DFT results

Task: estimate the PBEsol+SOC result for Co5CuP [P4/mmm].
Answer: theoretical bandgap 0.00 eV

In the lab, TiSi2 (orthorhombic, Fddd) shows a formation enthalpy of -42.9 kcal/mol, or -0.62 eV/atom.
Task: estimate the DFT (r2SCAN) result for TiSi2 [Cmmm] (remark: doubtful: it includes the strain energy of another functional's geometry).
Answer: heat of formation -0.41 eV/atom